{"compound": "monoclinic Sr3(BO3)2", "space_group": "#12", "method": "r²SCAN", "elastic constant C11 [GPa]": 194, "elastic constant C12 [GPa]": 43.3, "elastic constant C13 [GPa]": 58.7, "elastic constant C22 [GPa]": 179, "elastic constant C23 [GPa]": 68.7, "elastic constant C33 [GPa]": 107}